DFT results

r²SCAN+rVV10 run on FeAl3O6 (#187) finished: volume = 9.4 Å³/atom